Calculated properties

| compound | symmetry | case | theory | remark | result |
|---|---|---|---|---|---|
| second transition state in the aqueous cleavage of the Si-N bond of Si(OSiH3)2(NH2)-NHSiH3 (a cluster model of silicon oxynitride) by HO2⁻ (keeping its O-O bond) | - | 3 further explicit waters, etchant at 1 mol/L, associative path; at this point: H transfer | B3LYP-D4/C-PCM | - | interatomic distance r(Si-N) for the bond to the departing group 1.914 Å; imaginary frequency (absolute value) 911 cm-1 |
| elementary step CH<sub>3</sub>C(C)CH* → CH<sub>3</sub>CC* + CH* over Al/Cu-terminated CuAl<sub>2</sub>(101) (θ phase) | - | - | harmonic transition-state theory on optB88-vdW//rev-vdW-DF2 | the same calculation in rev-vdW-DF2 missed its lab check on barriers | log10 of the rate constant of the forward reaction in s⁻¹ at 200 °C -3.6; log10 of the rate constant of the forward reaction in s⁻¹ at 300 °C -0.7; log10 of the rate constant of the forward reaction in s⁻¹ at 400 °C 1.3; log10 of the reverse rate coefficient in s⁻¹ per surface site at 300 °C, for unit coverages of the reacting species 7.2 |
| polar orthorhombic (Pca21) Hf<sub>0.5</sub>Zr<sub>0.5</sub>O<sub>2</sub> with Mg on 6.25% of the cation sites and compensating vacancies on 3.12% of the O sites | - | (111) film at 0% biaxial strain, one quasi-random Hf15Zr15Mg2O62 cell, uniform polarization reversal with oxygen crossing the cation planes, through Pbcm | r²SCAN+rVV10 | not checked against measurements | ΔE<sub>sw</sub> (switching barrier) 162.2 meV per formula unit; energy of the switched state relative to the initial state, with the dopant sites unchanged 19.0 meV per formula unit; half of the polarisation reversal 2P_s along the c-axis 69.4 μC/cm²; spontaneous polarization P<sub>s</sub> perpendicular to the film plane 40.5 μC/cm² |
| 4H-carborundum | - | Al<sub>Si</sub>–C<sub>Si</sub> complex, 4H polytype, charge -1, on the Si site with 4 C at 1.88 to 1.89 Å, atom: Al with 4 C at 1.97 to 2.01 Å, part of the defect | PBEsol ΔSCF on r²SCAN geometries | such values missed their lab check, which had only other elements | Al 2p BE shift referenced to the aluminum-on-silicon defect with charge -1 0.00 eV |
| near-interface hydrogen interstitial in SiO<sub>2</sub>/Si(001) model 3 | - | 1.3 Å into the amorphous SiO2 from interface 1, bonded to 1 Si at charge +1, bonded to 1 Si at charge -1 | TASK | one site in one model; a metastable level in HSE06; its rebonding leaves an atom further out short of a bond; the H stays a proton, with its electrons on the stack's own atoms; the same calculation in HSE06 missed its lab check | trap energy E<sub>T</sub> − E<sub>V</sub> for the 0/-1 transition, referenced to the Si valence band 0.83 eV |
| niobium(IV) carbide (NbC) | #225 | Cr diffusing by the vacancy mechanism, on Nb's site, paired with a vacancy of Nb | RPBE on r²SCAN geometries | not checked against measurements; the ideal crystal is unstable in this method | impurity–vacancy binding energy (positive if attractive) 0.08 eV |
| gas-phase reaction Ru(NH<sub>2</sub>)<sub>2</sub>F<sub>3</sub> + NH<sub>3</sub> → Ru(NH<sub>2</sub>)<sub>3</sub>F<sub>2</sub> + HF | - | - | ωB97M-V//ωB97X-D3(BJ) | this method missed its lab check on activation energies | activation enthalpy at 298 K relative to the separated reactants on the doublet surface 3.9 kJ mol⁻¹ |
| a-InGaZnO (In:Ga:Zn = 3:2:1) | - | In atom (bonded to 6 O; 3.82 Å from the defect) at an O vacancy holding two H (charge 0; as two H on metals; the missing O was bonded to 1 In and 2 Ga; nearest metals Ga at 2.1 Å, In at 2.1 Å, Ga at 2.4 Å, Ga at 3.2 Å and In at 3.7 Å) | r2SCAN | such values missed their lab check, which had only other elements; a learned potential made the glass | C_Q(¹¹⁵In) -181 MHz; electric-field-gradient (EFG) asymmetry η 0.59 |